crystal & space group & system & method & remark & result \\
\hline
barium antimonide Ba5Sb4 & Cmce & (001)-oriented surface, 18.0 Å film & sX-LDA & - & electron affinity 2.00 eV \\
CuAl2Se3I & Cm & (010) surface, 3.9 Å film & r²SCAN+D3(BJ)-ATM & - & ionization potential 5.57 eV \\
rubidium magnesium zinc selenide Rb2MgZn2Se4 & C2/m & (010)-oriented surface, 4.0 Å film & HSE06 & - & theoretical smallest direct gap 2.958 eV \\
Mg3Gd & Fm-3m & - & r2SCAN & not the ground state & density of states within about 0.2 eV of the Fermi level 0.400 states/eV per atom; mean Fermi velocity 6.413 10⁵ m/s; spin polarisation near the Fermi level 22.67 %; largest spin moment on one atom 7.293 μB \\